1. CsRbTeBr6 in F-43m: HSE06@PBE computed electronic band gap 2.75 eV
2. VSbO5 in Pm: PBE0 computed electronic band gap 2.26 eV